RPBE//rev-vdW-DF2 run on reaction IrCp(CO)2* → Ir(cyclo[CCHCHCHCH])(CO)2* + H* on Ir(111) (remark: an adsorbate's ring lies on the surface, and has nearly left its metal) finished: activation energy (E_a) relative to the adsorbed reactant state = 0.69 eV
RPBE//rev-vdW-DF2 run on the reaction MoH2Cp2* → MoH2(cyclo[CCHCHCHCH])(Cp)* + H* on Mo(110) precovered with 6.8 O per nm², 1.75 nm² cell (remark: an adsorbate's ring lies on the surface, and has nearly left its metal) finished: activation energy (E_a) relative to the adsorbed reactant state = 1.36 eV
r²SCAN+rVV10//rev-vdW-DF2 run on RuCl2(CO)3* → RuCl(CO)3* + Cl* on Ru(0001) already carrying 3.9 × 10¹⁴ C2H5/cm², cell cross-section 1.02 nm^2 (remark: the same calculation in rev-vdW-DF2 missed its lab check on clean surfaces' barriers; the saddle has no imaginary mode on a rigid slab; the layer rearranges into a higher form than its reference, and a lower one may exist) finished: activation energy (E_a) relative to the adsorbed reactant state = 0.34 eV, E_TS − E(gas-phase reactant) = -4.40 eV, transition-state energy relative to that on the clean surface, both referenced to the gas phase = 0.96 eV
RPBE//rev-vdW-DF2 run on RhCl(CO)2* dissociation into RhCl(CO)* and CO* on Zn-precovered Rh(111) (15.9 Zn/nm²), cell cross-section 1.01 nm^2 (remark: it may split as it lands) finished: activation energy (E_a) relative to the adsorbed reactant state = 1.05 eV
RPBE//rev-vdW-DF2 run on bond-breaking step that turns adsorbed SiClI3 into adsorbed SiI3 plus chlorine adatom on Co/Si-terminated CoSi2(110) (remark: a lower path, on which other bonds change too, may exist; the reactant is unbound in this method, so this means little) finished: activation energy (E_a) relative to the adsorbed reactant state = 0.48 eV